Calculated properties

antifluorite Na₂O(110)/orthorhombic MgGeN₂(010)
functional: r2SCAN+rVV10
work of interfacial separation: 1.34 J m-2
shortest film–substrate distance: 1.81 Å
interface dipole potential step ΔV: -2.40 eV